Calculated properties

Ga3PAs2 (I-4m2); LDA; formation energy: -0.34 eV/atom
IrMn3 (P63/mmc), [1-100] axis strained uniaxially by -0.75%; PBE; lattice constant a: 5.141 Å; lattice constant c: 4.047 Å; density: 12.73 g/cm³; mean distance to the nearest neighbour: 2.456 Å; shortest distance from Mn to its first shell of neighbours: 2.419 Å; longest distance from Mn to its first shell of neighbours: 2.753 Å; vs measured: unstrained IrMn3 (L12 (AuCu3 type), Pm-3m): density = 11070 kg/m³
GaB5N5P (P3m1); r2SCAN+D3(BJ); density: 3.358 g/cm³; mean distance to the nearest neighbour: 1.623 Å; lattice constant a: 2.602 Å; lattice constant c: 18.95 Å; mean distance from the Ga site to its 3 nearest neighbours: 1.890 Å
Bi2Se3 (Pnma), +2% biaxial strain in the (100) plane, other dimensions held; PBE+D3(BJ); computed band gap: 0.94 eV; vs measured: unstrained Bi2Se3 (tetradymite, R-3m): band gap = 0.27 eV (298 K)
GeAs2S2Te2 (I-4m2); PBEsol; density: 5.664 g/cm³; mean distance to the nearest neighbour: 2.654 Å; lattice constant a: 5.569 Å; lattice constant c: 10.24 Å; mean distance from the As site to its 6 nearest neighbours: 2.762 Å
ZnPbS2 (P-4m2); PBEsol; lowest optical phonon at the zone centre (negative if imaginary): 53.18 cm⁻¹
gallium antimonide (F-43m), fixed InSb cell; LAK (remark: doubtful); shear modulus (Hill average): 25.19 GPa; Young's modulus (Hill average): 54.06 GPa; elastic constant C11: 48.41 GPa; elastic constant C12: 7.46 GPa; elastic constant C44: 28.93 GPa; Poisson's ratio (Hill average): 0.073; vs measured: unstrained GaSb (cubic, F-43m): Young's modulus = 76 GPa (298 K); unstrained GaSb (phase not stated): shear modulus = 34.2 GPa (isotropic average); unstrained GaSb (sphalerite, F-43m): Poisson's ratio = 0.3
antiperovskite K3OCl; PBE0; computed smallest direct gap: 3.081 eV